Computed values

Calculations on Rh at the Sn position in dicalcium stannate (Pbam) (on 1 of 4 sublattice sites) with r2SCAN meta-GGA yield a total spin moment ms of the cell of 1 Bohr magnetons and a maximum spin magnetic moment on a single atom of 0.617 Bohr magnetons. Calculations on a film, in (001) orientation, of Fe3Pt2 (around 9 Å thick, {100} surface in the parent cubic setting) with MVS yield a WF of 4.55 eV. Calculations on Zr at the Fe position (site 1 of 2) in triiron tetraoxide (Amm2) (on 1 of 18 sublattice sites) with DFT (PBEsol) (remark: doubtful: it relaxed to a cell whose proportions differ from the given one's by over 8%) yield an electronic density of states near the Fermi level (within about 0.4 eV) of 0.599 states/eV per atom, a spin polarization near the Fermi level of -17.32 %, a total spin moment ms of the cell of 5.046 Bohr magnetons and a maximum spin magnetic moment on a single atom of 3.520 Bohr magnetons. With HSE06 hybrid DFT, we obtain for BaYCuSe3 (010) (P21/m) (film thickness 8.2 Å) a mean NN distance of 2.642 angstrom, a z_max − z_min of the slab's atomic positions of 7.112 angstrom and a shortest interatomic distance d_min of 2.366 angstrom. With HSEsol, we obtain for the (001) surface of Gd2ZrO5 (Cmcm) (5.4 Å film) a maximum spin magnetic moment on a single atom of 6.866 Bohr magnetons. With HSE06 hybrid DFT, we obtain for Li2RaGeSe4 (100) (I-42m) (film thickness 10.5 Å) a mean NN distance of 2.537 angstrom, a z_max − z_min of the slab's atomic positions of 9.880 angstrom and a shortest interatomic distance d_min of 2.336 angstrom. Calculations on La at the Hf position in Hf3Zn3N (Fd-3m) (on 1 of 12 sublattice sites) with DFT (PBEsol) yield an energy of substitution of 1.68 eV. Calculations on Ga at the Se position in Ni3Se4O10Cl2 (C2/m) (on 1 of 8 sublattice sites) with HSE03 (remark: not the ground state) yield a calculated largest eigenvalue gap in the neighborhood of the Fermi level of 1.491 eV, a calculated energy separation between the highest filled and lowest empty states of 0.837 eV, a total spin moment ms of the cell of 11 Bohr magnetons and a maximum spin magnetic moment on a single atom of 1.743 Bohr magnetons. With DFT (PBEsol), we obtain for Cs2AuMnBr6 (100) (I4/mmm) (film thickness 11.6 Å) a VBM depth below vacuum of 6.05 eV. Calculations on Hf2ZrTaSi2 (110) (Fmm2) (film thickness 8.9 Å) with r2SCAN+SOC (remark: doubtful: it includes the strain energy of another functional's geometry) yield a surface energy of 2.43 J m-2. With vdW-DF-C09, we obtain for diindium selenide (C2/m) an electronic density of states near the Fermi level (within about 0.4 eV) of 0.186 states/eV per atom. Calculations on a neutral missing Se atom (site 6 of 6) in a sheet of PdCo2Ta4Se12 (calculated in a cell of 38 atoms) with HSE06 hybrid DFT yield a calculated energy separation between the highest filled and lowest empty states of 0.037 eV. Calculations on a sheet of TlOCl (Pmmn) (3 layers) with rVV10 yield a conduction band minimum below the vacuum level of 7.08 eV. Calculations on Ti at the Ca position (site 1 of 3) in Ca6Si2O (P21/c) (on 1 of 24 sublattice sites) with DFT (PBEsol) yield an energy of substitution of 1.66 eV. Calculations on MgZrIrAl (F-43m) with HSEsol yield a calculated smallest direct gap of 1.984 eV and an orientationally averaged effective hole mass (harmonic average) of 0.562 mₑ. Calculations on InAl4BP6 (Cm) with HSE06 hybrid DFT yield a ΔEf of -0.45 eV atom⁻¹.